Simulation summary

PBEsol run on α-cristobalite SiO2(101) with 4.9 NH2 per nm², band of the rock of CH3 bonded to C (mixed with the rock of CH2 bonded to C and N; the 4th highest in wavenumber of 4 such; 2 modes per cell) at the reacting site after the step N-H* + Hf(NEtMe)4 → N-Hf(NEtMe)3* + HNEtMe, 1.6 nm² cell (remark: not checked against measurements; one of several forms of this termination; the product may have lower forms; rough, from few k-points) finished: infrared intensity (per cell, summed over both in-plane directions) = 2.6 km/mol
r2SCAN+rVV10 run on Si (001) (2×1 phase, H-capped elsewhere), band of the Si-Si stretch of SiH3 bonded to Si (mixed with the motion of the slab's own bonds; one mode per cell) at the reacting site after the step Si2H6(g) → SiH3* + SiH3* (at neighbouring atoms of two dimers in one row (bare Si and bare Ge)), computational cell 2.4 nm² in area (remark: not checked against measurements; this method's intensities are noisy on Si and Ge, and weak ones by twofold or more; the product may have lower forms; less sure, as it couples to atoms that were held) finished: infrared intensity (per cell, field normal to the surface) = 0.1 km/mol